Simulation summary

When the band of the rock of CH3 bonded to N (the 3rd highest in wavenumber of 3 such; 6 modes per cell) at the reacting site after the step O-H* + Hf(NMe2)4 → O-Hf(NMe2)3* + HNMe2 on Ge(100)-(2×1), with one OH and one H on each dimer, and every OH on the same side of the row (1.3 nm² cell) is calculated with rev-vdW-DF2 (remark: not checked against measurements; the product may have lower forms), the absolute IR intensity A per cell (E-field perpendicular to the surface) is 11 km/mol.
We ran B2GP-PLYP-D3(BJ)//ωB97X-D3(BJ) on the gas-phase dissociative ionization e⁻ + HfF4(thf) → HfF4⁺ + THF + 2 e⁻ (thf: tetrahydrofuran) (remark: not checked against measurements) and found that its thermochemical threshold Eth(0 K) is 15.38 eV.
When WF6/Mo(110), clean surface (coverage 0.89 per nm², intact) is calculated with rev-vdW-DF2 (remark: the same calculation in r2SCAN+rVV10 missed its lab check; partly dissociated, with a bond stretched by over 18%; at best metastable, as a reacted form is lower in r2SCAN+rVV10), the adsorption energy, defined as E(adsorbate/surface) − E(surface) − E(free adsorbate) is -2.24 eV.
We ran r2SCAN-D4//ωB97X-D3(BJ) on electron-impact ion-pair formation from gas-phase W(C6H6)(CO)2 producing W(CO)2⁻ and C6H6⁺ (remark: not checked against measurements) and found that its thermochemical threshold Eth(0 K) is 10.77 eV.
We ran scalar-relativistic PBE0 on an isolated pair of neutral Ca and Cs atoms (lowest electronic state found, relative to the separate atoms) (remark: not checked against measurements) and found that its interaction energy at a separation of 3.25 Å is 0.524 eV, its interaction energy at a separation of 3.5 Å is 0.332 eV, its interaction energy at a separation of 3.75 Å is 0.070 eV and its interaction energy at a separation of 4 Å is -0.089 eV.
When monoclinic HfO2 of space group P21/c doped with La at a 3.12% cation-site fraction and F at a 1.56% anion-site fraction (stress-free, one quasi-random Hf31LaO63F cell) is calculated with HSE06 on r2SCAN+rVV10 geometries (remark: not checked against measurements), the energy referenced to the polar Pca21 structure is -60.6 meV per formula unit.
We ran scalar-relativistic r2SCAN on a free neutral Os atom (lowest spin-unrestricted state found) and found that its highest occupied orbital energy is -5.02 eV.
When the (V(B)–H(i)) defect complex in hexagonal boron nitride (at the measured lattice, charge -1, spin 1/2, about C2v symmetry, nucleus: N with 2 B at 1.39 to 1.41 Å, with the most spin, mean of 2 alike) is calculated with DD-PBE0 on HSE06 geometries, the ¹⁴N Fermi contact hyperfine constant is 82.8 MHz, the ¹⁴N anisotropic hyperfine constant b (A∥ = a + 2b) is 22.2 MHz, the CQ(¹⁴N) is 1.14 MHz and the site spin magnetisation (Voronoi-cell integration) is 0.432 electrons.